First-principles data

Crystal & Symmetry & System & Functional & Result \\
\hline
titanium niobium oxide TiNbO4 & I-4m2, No. 119 & biaxial ε∥ = +2.4%, (001) plane & LDA & density of electronic states g(E) within roughly 0.2 eV on either side of the Fermi level 0.624 states/eV per atom \\
tin lead silicide Sn2PbSi5 & Cmm2, No. 35 & biaxial ε∥ = +2%, (001) plane & r2SCAN & density of electronic states g(E) within roughly 0.2 eV on either side of the Fermi level 0.039 states/eV per atom; elastic strain energy 6.983 meV atom⁻¹; average of the two in-plane principal stresses (tension taken as positive) 2.144 GPa \\